Computed values

formula  symmetry  system  expt.  theory  remark  result
zinc-blende GaAs  F-43m  +1.2% biaxial strain in the (110) plane  unstrained GaAs (cubic, F-43m): band gap = 1.42 eV (direct)  LDA  -  calculated band gap 0.22 eV
SnPb3Se4  P4/mmm  -  -  PBE  -  volumetric mass density 7.435 g/cm³; ⟨d_NN⟩ 3.071 angstrom; cell length a 4.363 angstrom; lattice parameter c 12.39 angstrom; avg. NN distance at the Se site (6 neighbors) 3.089 angstrom
titanium orthosilicate  C2221  at the lattice parameters of GeSiO4  -  PBEsol  -  electron band mass 2.70 m_e
ordered MgS0.8Te0.2  R-3m  -  -  LDA  -  ΔE_f -1.33 eV atom⁻¹
thallium(I) sulfide  -  2D form  -  HSE06@PBE  -  calculated band gap 1.92 eV
VRbCl3  P63/mmc  under biaxial strain of +0.75% in the (0001) plane  -  PBE  doubtful: the run may have ended in a false, metastable or unconverged electronic or spin state; without LO-TO splitting  highest optical phonon frequency at Γ 265 cm-1
ZnPbSiS4  R3m  at a pressure of 4.5 GPa  -  optB88-vdW  -  volume 21.1 Å³ per atom
BiPb2ScO6  Fm-3m  -  -  SevenNet-l3i5 (machine-learned potential)  -  ΔE_f -1.56 eV atom⁻¹
Ni3CoGe4  Pm  under biaxial strain of -2.4% in the (001) plane  -  PBEsol  -  density of electronic states g(E) within roughly 0.2 eV on either side of the Fermi level 0.326 states/eV per atom; E_strained − E_unstrained 12.06 meV per atom; ⟨σ_∥⟩ (tension positive) -6.310 GPa
ordered W0.5Mo0.5S2  -  2D form  -  PBEsol  -  cell length a 3.145 angstrom; lattice parameter b 5.652 angstrom; ⟨d_NN⟩ 2.402 angstrom; height difference Δz between the highest and lowest atoms 3.463 angstrom; minimum first-shell distance around Mo 2.375 angstrom; distance from Mo to its farthest first-shell neighbor 2.746 angstrom
Ta2LiAgS6  Cmmm  -  -  revTPSS  -  density of electronic states g(E) within roughly 0.2 eV on either side of the Fermi level 0.207 states/eV per atom
Al2NiRu  Cmmm  [100] axis strained uniaxially by +1%  -  PBEsol  -  volume 12.6 Å³ per atom
MoW2S3Se3  -  2D form, ε_biax = +2% in plane  -  PBE  doubtful  E_vac − E_CBM 4.03 eV
ordered Ge1.5Si0.5C  P3m1  -  -  PET-OMat-S (machine-learned potential)  doubtful: it includes the strain energy of another functional's geometry  ΔE_f 0.34 eV atom⁻¹
BiSb3Se3Te3  -  sheet  -  HSE06@PBE  doubtful  E_vac − E_CBM 4.06 eV
MgSnO3  R3c  -3% uniaxial strain along [0001]  -  rigid-ion Morse (force field)  -  E_strained − E_unstrained 7.146 meV per atom; uniaxial stress (+ tensile, − compressive) -6.678 GPa
Sn2MoS6  C2/m  under biaxial strain of -3.6% in the (001) plane  -  rev-vdW-DF2  -  density of electronic states g(E) within roughly 0.2 eV on either side of the Fermi level 0.415 states/eV per atom; spin polarization near E_F 31.27 %; maximum local spin moment 0.482 Bohr magnetons; E_strained − E_unstrained 19.08 meV per atom; ⟨σ_∥⟩ (tension positive) -4.207 GPa
WMo3N2  Cm  -4.5% biaxial strain in the (001) plane  -  LAK  -  density of electronic states g(E) within roughly 0.4 eV on either side of the Fermi level 0.475 states/eV per atom
Pb2FeNbO6  P4/mmm  -  PbNb0.5Fe0.5O3 (alloy, rhombohedral perovskite, R3m): density = 8.47 g/cm³ (ceramic, 298 K, X-ray density, X-ray diffraction)  PBE  -  volumetric mass density 8.391 g/cm³; ⟨d_NN⟩ 2.131 angstrom; cell length a 3.988 angstrom; lattice parameter c 8.203 angstrom; avg. NN distance at the Fe site (6 neighbors) 2.033 angstrom
ordered Mg0.5Zn0.5SiO3  Cm  under biaxial strain of +0.5% in the (100) plane  -  PET-OMAD-S (machine-learned potential)  -  volume 10.2 Å³ per atom
CuNi2  I4/mmm  under biaxial strain of +2% in the (001) plane  -  PBEsol  -  out-of-plane strain normal to (001) -2.727 %
ordered PbS0.5Te0.5  P4/mmm  -  -  PBE  -  cell length a 4.472 angstrom; lattice parameter c 6.330 angstrom; volumetric mass density 7.530 g/cm³; ⟨d_NN⟩ 3.162 angstrom
ZrSe2  -  sheet  -  RPBE  -  calculated band gap 0.61 eV
CaMgPt6O8  Pm-3  -  -  PBEsol  -  density of electronic states g(E) within roughly 0.4 eV on either side of the Fermi level 0.222 states/eV per atom